First-principles data

Within r2SCAN0, Ag7AsS6 [P2_13, #198] (structure relaxed at the r²SCAN level) is found to have a calculated band gap of 2.35 eV.

NaBrO3 [P2_13, #198] was studied in revTPSS, where its calculated band gap equals 4.78 eV. Measurements on it find an optical gap of 4.85 eV (single crystal, fundamental absorption, indirect transitions, optical absorption).

Within revTPSS, alpha-CoI2 [P-3m1] (remark: it relaxed far from the starting structure) is found to have a calculated band gap of 0.53 eV.

stannite Cu2CdSnSe4 [I-42m] was studied in optB88-vdW, where its calculated band gap equals 0.00 eV. In experiments on it, the band gap is 0.89 eV (tetragonal).

Within HSEsol, KBH4 [P4_2/nmc, #137] is found to have a calculated band gap of 7.17 eV.

Within LC-ωPBE, NaCl-type NaBr (geometry optimized at the r²SCAN+rVV10 level) is found to have a calculated band gap of 10.59 eV. Experiment gives it a band gap of 7.5 eV (rock-salt, approximate).

Within PBE0, rock-salt VO (lattice parameters and atomic positions from r2SCAN+U) is found to have a calculated band gap of 3.93 eV.

Within BLYP, Eu3Sb4S9 [Pnma] (remark: it relaxed far from the starting structure) is found to have a calculated band gap of 0.00 eV.